{"compound": "cubic CoRhTiZn", "space_group": "F4̄3m", "system": "20 GPa", "method": "r2SCAN+rVV10", "density of states within about 0.2 eV of the Fermi energy [states/eV per atom]": 0.139}
{"compound": "hexagonal GeSe₂", "space_group": "P6₃mc", "method": "LDA (VWN)", "density of states within about 0.2 eV of the Fermi energy [states/eV per atom]": 0.349}
{"compound": "rhombohedral AlNb₂W₃", "space_group": "R3̄m", "system": "in the Nb₂V₃Al lattice", "method": "HSE", "density of states within about 0.2 eV of the Fermi energy [states/eV per atom]": 0.322}
{"compound": "SrPt2Al", "space_group": "R-3m", "method": "optB88-vdW", "density of states within about 0.2 eV of the Fermi energy [states/eV per atom]": 0.359, "mean magnitude of the group velocity on the Fermi surface [10⁵ m/s]": 6.037}
{"compound": "orthorhombic N₃TaZr₂", "space_group": "Immm", "method": "PBEsol+SOC", "density of states within about 0.2 eV of the Fermi energy [states/eV per atom]": 0.360}
{"compound": "monoclinic FeMn₂", "space_group": "C2/c", "method": "GGA-PBEsol", "density of states within about 0.2 eV of the Fermi energy [states/eV per atom]": 1.080, "Voigt–Reuss–Hill shear modulus [GPa]": 173.8, "E_Hill [GPa]": 440.8, "Poisson's ratio (Hill)": 0.268, "polycrystalline longitudinal sound velocity [km s⁻¹]": 7.786, "S-wave velocity of the polycrystalline material [km s⁻¹]": 4.381}
{"compound": "rhombohedral C₂HfNb", "space_group": "R3̄m", "system": "+3% biaxial strain parallel to (112̄0)", "method": "r²SCAN", "remark": "doubtful: the average over energy may be far from the value at the Fermi level itself, and can even change the other way", "density of states within about 0.2 eV of the Fermi energy [states/eV per atom]": 0.325}
{"compound": "orthorhombic AlMo₃", "space_group": "Immm", "method": "r²SCAN", "density of states within about 0.2 eV of the Fermi energy [states/eV per atom]": 0.708, "mean magnitude of the group velocity on the Fermi surface [10⁵ m/s]": 3.929, "ħω_p (directional average) [eV]": 4.929, "direction-averaged ρλ [10⁻¹⁶ Ω m²]": 9.633}
{"compound": "hexagonal Ir₂NiTi₃Zn₃", "space_group": "P6̄2m", "method": "GGA-PBEsol", "remark": "doubtful: the average over energy may be far from the value at the Fermi level itself, and can even change the other way", "density of states within about 0.2 eV of the Fermi energy [states/eV per atom]": 0.772}
{"compound": "cubic CuRh₂V", "space_group": "Fm3̄m", "system": "in the Rh₂CuPb lattice", "method": "vdW-DF-cx", "remark": "doubtful: the average over energy may be far from the value at the Fermi level itself, and can even change the other way", "density of states within about 0.2 eV of the Fermi energy [states/eV per atom]": 0.615}
{"compound": "monoclinic AlAu", "space_group": "Cm", "method": "HSE", "density of states within about 0.2 eV of the Fermi energy [states/eV per atom]": 0.215}
{"compound": "NiAu3", "space_group": "P4/mmm", "method": "DFT-LDA", "density of states within about 0.2 eV of the Fermi energy [states/eV per atom]": 0.562, "mean magnitude of the group velocity on the Fermi surface [10⁵ m/s]": 5.261}